Calculated properties

- SrZnO2 (P3121), (10-10) surface, 16.3 Å film: r2SCAN meta-GGA ionization potential (IP) 4.41 eV